Computed values

rMS-RPBEl run on tetragonal intermetallic MnIr2Al3 (space group P4/mmm, #123), -3.6% biaxial strain parallel to (110) finished: net moment = 0.26 μB/atom
PET-OMAD-S+D3(BJ) (machine-learned potential) run on triclinic Al5GaSb5As (space group P1, #1) finished: shear modulus (Hill average) = 29.14 GPa, Young's modulus (Hill average) = 74.67 GPa, Poisson's ratio (Hill average) = 0.281, Vickers hardness (empirical estimate) = 4.400 GPa, longitudinal speed of sound in a polycrystal = 4.585 km/s, transverse speed of sound in a polycrystal = 2.530 km/s
DFT-PBEsol run on rhombohedral MnHg3S2Te2 (space group R-3m, #166) finished: net moment = 0.58 μB/atom
WC run on Cd5S2Se3 (space group I4/mmm), -2.4% uniaxial strain along [001] finished: volume = 21.2 Å³/atom